PBEsol gives a Ga dopant on a Zn site in intermetallic Ti5PtZn2 (space group C2/m) (site fraction 1/8) a lattice constant a of 5.573 Å, a lattice constant b of 5.264 Å, a lattice constant c of 8.780 Å, a mean distance from the doped site to its 12 nearest neighbours of 2.761 Å and a change in volume per atom of 0.302 %.
MACE-MPA-0 (machine-learned potential) predicts that a neutral Pd vacancy (site 1 of 5) in VPd14Ga (space group P4/mmm) (32-atom cell, from the pure elements) has a defect formation energy of 1.19 eV.
rVV10 gives a sheet of Hf2TiS5Se (space group Cm) (3 layers) a cleavage energy of 0.42 J/m2.
HSE06+D3 predicts that a sheet of ordered In0.5Al0.5Cl3 (space group C2) (1 ML) has a mean distance to the nearest neighbour of 2.356 Å, a height between the outermost atoms of 2.745 Å and a lattice constant a of 6.233 Å.
PBEsol predicts that ordered Cs1.5Rb0.5GeCl3Br (space group Amm2) (remark: doubtful: the cell and its end members may not have kept one structure) has an energy of mixing from Cs2GeCl3Br and Rb2GeCl3Br in the I4mm structure of -0.137 meV/atom.
r²SCAN gives a neutral Nb-on-Pd antisite (site 5 of 5) in intermetallic NbPd14Al (space group P4/mmm) (32-atom simulation cell, with respect to the elemental phases) a defect formation energy of -1.37 eV.
PET-OMat-S (machine-learned potential) gives Ti6Ga2C (space group Fm-3m) (remark: without LO-TO splitting) a top optical phonon of 610 cm-1.
r²SCAN predicts that a neutral Ta vacancy (site 3 of 3) in Ta3W2N5 (space group Amm2) (50-atom cell, from the pure elements) has a defect formation energy of 0.71 eV.